Computed values

The etch step (*O)2SiF2 + FNO(g) → (*O)SiF3 + *ONO (FNO breaking the Si-O back bond; once the site has reacted with 1 HF) on SiO<sub>2</sub>(101) surface in the α-cristobalite phase with a silanol number of 4.9 OH/nm² (single silanols) (A<sub>cell</sub> = 1.63 nm²) was studied in HSE06-D3(BJ)//r²SCAN+rVV10 with a CCSD(T) cluster correction (remark: r2SCAN+rVV10 missed its lab check on barriers; a lower path may exist), where its barrier height ΔE‡ above the adsorbed pre-reaction complex equals 0.71 eV, its ΔE‡ measured from the separated reactants equals 0.26 eV and its E<sub>a</sub> (reverse) equals 0.41 eV. Within rev-vdW-DF2//r²SCAN+rVV10, the etch step (*Si)2(*SiF)Si• + CHF3(g) → (*Si)2(*SiF)SiF + CHF2(g) (the dangling bond taking F from CHF3) on Si(100)-(2×1), with one F on each dimer atom (1.18 nm² cell) (remark: r2SCAN+rVV10 missed its lab check on barriers; its electronic state is in doubt; semilocal DFT tends to lower or remove radicals' barriers) is found to have a barrier height measured from the adsorbed state of 0.77 eV, an energy of the TS referenced to the separated reactants of 0.53 eV, an energy barrier of the back reaction from the adsorbed products of 0.96 eV and an overall barrier including desorption (largest rise from any state to a later one) of 0.77 eV.